First-principles data

When RhRu [P2/m, monoclinic] is calculated with DFT (PBE), the shortest distance from Rh to its first shell of neighbours is 2.651 Å and the longest distance from Rh to its first shell of neighbours is 2.755 Å.